First-principles data

monoclinic ZrO2(010) between TiN(001) electrodes with 5.5 more O per nm², Zr atom (bonded to 7 O at 2.05 to 2.34 Å; 3.5 Å from the defect's centre; 3.2 Å into the monoclinic ZrO2(010) from the electrode's outer plane) at Y on Zr's site (2.9 Å into the monoclinic ZrO2(010) from the electrode's outer plane) in a stack | r2SCAN ΔSCF (remark: atoms' shifts narrowly missed their lab check; one small model of the interface; a final state screened by an electron from the metal, up to 1 eV under the poorly screened one; the oxide's binding energies are probably too high) | ΔBE (Zr 3d, Fermi-referenced solid minus vacuum-referenced ZrF4 gas): -8.95 eV